Task: estimate the ωB97M-V/SMD//B3LYP-D4 with no outer waters result for the binding of HO2⁻ to [Sc(HO2)2(H2O)4]⁺ in water to form [Sc(HO2)3(H2O)3] and H2O (ligand, in any protonation state: peroxide) (remark: this method missed its lab check; the method's mean absolute error on like measurements is 8.1 log units).
Answer: lg K for complex formation at 25 °C 10.5 and Δ_rG⦵(25 °C) -59.8 kJ/mol

Task: estimate the PBE0-D3(BJ)/SMD//B3LYP-D4 with 12 explicit outer waters result for the anation of [VF4(H2O)2]⁻ by F⁻ to [VF5(H2O)]²⁻ in aqueous media (leaving group H2O) (remark: the same calculation in ωB97M-V/SMD missed its lab check; the method's mean absolute error on like measurements is 2.2 log units).
Answer: lg K for complex formation at 25 °C 0.4

Q: What does ωB97M-V/SMD//B3LYP-D4 with no outer waters give for the reaction [Cu(H2O)6]²⁺ + C3H3NS ⇌ [Cu(C3H3NS)(H2O)5]²⁺ + H2O in aqueous solution (ligand, in any protonation state: thiazole) (remark: this method missed its lab check; the method's mean absolute error on like measurements is 8.1 log units)?
A: The lg K for complex formation at 25 °C is 2.8 and the Δ_rG⦵(25 °C) is -16.0 kJ/mol.

Task: estimate the r2SCAN-D4/SMD//B3LYP-D4 with 12 explicit outer waters result for the aqueous-phase ligand exchange [Ni(H2O)6]²⁺ + C4H4O5²⁻ → [Ni(C4H4O5)(H2O)5] + H2O (ligand, in any protonation state: L-malate) (remark: the same calculation in ωB97M-V/SMD missed its lab check; the method's mean absolute error on like measurements is 1.9 log units).
Answer: lg K for complex formation at 25 °C 8.7